Calculated properties

- TiSiC2 (space group P-4m2), -1% biaxial strain in the (110) plane: DFT (r2SCAN) calculated Eg^dir 0.529 eV
- ordered GaP0.5As0.5 (space group No. 156), same cell size and shape as Al2PAs: HSE06@PBE calculated Eg^dir 1.534 eV; vs measured: GaP0.5As0.5 (alloy, F-43m): smallest direct gap = 2.04 eV (polycrystal, 1e+17 carriers per cm³, 300 K, electroreflectance)
- ordered AlP0.5Sb0.5 (space group No. 115), uniaxially strained by +2% along [100]: GW (G₀W₀@PBE) calculated Eg^dir 1.108 eV
- wurtzite mercury(II) sulfide (space group No. 186): hybrid DFT (HSE06) calculated Eg^dir 0.498 eV; vs measured: HgS (cinnabar (alpha), P3121): band gap = 2.1 eV (direct)